Computed values

formula, symmetry, case, method, result
CuHg2InSe4, Cm, "neutral Cu vacancy, 32-atom cell", r2SCAN, calculated gap between filled and empty levels 0.000 eV
TlCuBiCl₆, "C2, no. 5", "neutral O interstitial (Oᵢ), supercell size: 27 atoms", HSE06, calculated gap between filled and empty levels 2.210 eV; net spin moment of the cell 3 μB; largest spin moment on one atom 0.664 μB
SrGa2Te4, Cccm, "Ag substituting for Sr, 1 in 4", PBEsol, calculated gap between filled and empty levels 0.000 eV
In3Ga2Al2As7, P1, "neutral As-on-Al antisite (site 1 of 2), 28-atom cell", r2SCAN, calculated gap between filled and empty levels 0.117 eV